Simulation summary

formula	symmetry	system	method	electron-phonon coupling parameter	300 K electron mean free path [nm]
ZrGe	Pnma	-	r2SCAN	0.135	16.95
SrAl	Cmcm	-	r2SCAN	0.311	5.840
CuAuSc	Cmcm	cell parameters taken from ScNiCu	r2SCAN	0.333	9.312
AuCuRhSc	Pmmm	-	r2SCAN	0.073	46.15